Computed values

formula & system & theory & remark & net Rh growth per cycle (100 °C) [atoms/nm²] & net Rh growth per cycle (200 °C) [atoms/nm²] \\
\hline
CpRh(C2H4)2/purge/HI/purge/H$_2$/purge recipe for thermal ALD of Rh on Rh(111) & doses: 10 Pa for 2 s then 100 Pa for 10 s then 100 Pa for 10 s, with 5 s purges & a mean-field microkinetic model on rev-vdW-DF2 (worse than guessing on published processes) & this model missed its lab check; the model has no sink for the precursor's carbon, so any that stays limits growth; no growth of Rh, with solid C favoured; that may be false, as this functional puts deposition too far uphill & 0.025 & 0.12 \\